Formula & Symmetry & Case & Theory & Result \\
\hline
YPu3Te4 & Cmmm, No. 65 & - & r2SCAN+rVV10 & number of electrons in occupied 5p states per Te atom 4.2; normalized first moment of the occupied Te 5p projected density of states about E_F -4.01 eV \\
ScRh4Sn6 & I-42m & 119Sn Mössbauer spectrum & DFT-r2SCAN & ⟨δ⟩ relative to CaSnO3 or SnO2 1.85 mm/s \\
Ba2InF8 & P-1 & - & DFT-r2SCAN & calculated energy gap 1.82 eV \\
La7Ru2Ag2 & Cmmm & - & DFT-r2SCAN & reflectance at a wavelength of 450 nm 49 %; reflectance at a wavelength of 550 nm 53 %; reflectance at a wavelength of 633 nm 51 %; reflectance at a wavelength of 650 nm 51 % \\
Ag2BiAsTe4 & P2/m, No. 10 & - & r2SCAN+rVV10 & 5p-projected local density of states at the Fermi level per eV per tellurium atom 0.21 \\
YSc5In6 & Immm & - & DFT-r2SCAN & formation energy from the elements -0.56 eV per atom \\
NbGa2 & I41/amd, No. 141 & - & DFT-r2SCAN & imaginary part of the interband dielectric function at 0.5 eV 21; imaginary part of the interband dielectric function at 0.75 eV 26; imaginary part of the interband dielectric function at 1 eV 36; imaginary part of the interband dielectric function at 1.25 eV 44; imaginary part of the interband dielectric function at 1.5 eV 38; imaginary part of the interband dielectric function at 2 eV 21 \\
NpSi2 & I41/amd, No. 141 & - & DFT-r2SCAN & mean Np Bader volume 20.8 Å³; mean Si Bader volume 18.1 Å³ \\